Computed values

PrNi₉In₂ [#127] by r²SCAN → incompressibility 151 GPa
Zn₂GeSiP₄ [#82] by r2SCAN+rVV10 → incompressibility 91 GPa
NaSr5Mn6O18 [P63/mcm] by r²SCAN → incompressibility 136 GPa
Ba2NiPtO6 [R-3m] by r2SCAN+U → incompressibility 113 GPa